Calculated properties

rhombohedral Pb$_{2}$Ge$_{3}$ (No. 160), using the Sn$_{2}$Ge$_{3}$ cell parameters by DFT (LDA) -> density of states within about 0.2 eV of the Fermi energy 0.139 states/eV per atom